cobalt (Co) [Fm-3m, no. 225], (111) face, 8.1 Å thick; DFT (PBE); average distance from each atom to its closest neighbor 2.436 Å; geometric slab thickness excluding atomic radii 6.022 Å; minimum distance between any two atoms 2.436 Å